compound; symmetry; theory; result
ScMgNi10; Pmmm; r2SCAN; "nearest neighbours (Ni–Ni) 2.34 Å; nearest neighbours (Mg–Ni) 2.70 Å; nearest neighbours (Sc–Ni) 2.71 Å"
monoclinic K2Tl2Te2Se; No. 12; r2SCAN+rVV10; "nearest neighbours (Tl–Se) 2.75 Å; nearest neighbours (Tl–Te) 3.04 Å; nearest neighbours (K–Se) 3.26 Å"
orthorhombic CoTi6N4; No. 63; r2SCAN; "nearest neighbours (Ti–N) 2.04 Å; nearest neighbours (Co–Ti) 2.38 Å"
tetragonal FrAuSe2; No. 127; r2SCAN+rVV10; "nearest neighbours (Au–Se) 2.49 Å; nearest neighbours (Fr–Se) 3.74 Å"
monoclinic Mg5ScS6; No. 12; r2SCAN; "nearest neighbours (Mg–S) 2.58 Å; nearest neighbours (Sc–S) 2.65 Å"
orthorhombic Ti12Zn3Sb; No. 47; r2SCAN; "nearest neighbours (Ti–Ti) 2.48 Å; nearest neighbours (Ti–Zn) 2.81 Å; nearest neighbours (Ti–Sb) 2.87 Å"
monoclinic Sb2(SO4)3; No. 14; r2SCAN; "nearest neighbours (S–O) 1.44 Å; nearest neighbours (Sb–O) 2.03 Å"
monoclinic Sc4AsSe2S; No. 10; r2SCAN; "nearest neighbours (Sc–S) 2.61 Å; nearest neighbours (Sc–As) 2.65 Å; nearest neighbours (Sc–Se) 2.76 Å"
orthorhombic BaRh2Cu3; No. 63; r2SCAN; "nearest neighbours (Rh–Cu) 2.53 Å; nearest neighbours (Ba–Cu) 3.13 Å"
triclinic Cr3Ti(PO4)6; No. 1; r2SCAN+U; "nearest neighbours (P–O) 1.51 Å; nearest neighbours (Cr–O) 1.78 Å; nearest neighbours (Ti–O) 1.91 Å"
orthorhombic C5H11NO; No. 43; r2SCAN+rVV10; "nearest neighbours (H–O) 1.01 Å; nearest neighbours (H–N) 1.02 Å; nearest neighbours (C–H) 1.09 Å"
CaAg6Sn2; P4/mmm; r2SCAN; "nearest neighbours (Ag–Sn) 2.76 Å; nearest neighbours (Ag–Ag) 2.85 Å; nearest neighbours (Ca–Sn) 3.52 Å"
tetragonal MgNi4Zn8; No. 139; r2SCAN; "nearest neighbours (Ni–Zn) 2.44 Å; nearest neighbours (Mg–Zn) 2.76 Å"
triclinic CuZnP2O7; No. 2; r2SCAN+U; "nearest neighbours (P–O) 1.50 Å; nearest neighbours (Cu–O) 1.94 Å; nearest neighbours (Zn–O) 2.01 Å"
cubic Mg6AlO8; No. 225; r2SCAN; "nearest neighbours (Al–O) 1.91 Å; nearest neighbours (Mg–O) 2.09 Å"
triclinic In6GaSn; No. 2; r2SCAN; "nearest neighbours (In–Ga) 2.92 Å; nearest neighbours (In–In) 3.01 Å; nearest neighbours (In–Sn) 3.12 Å"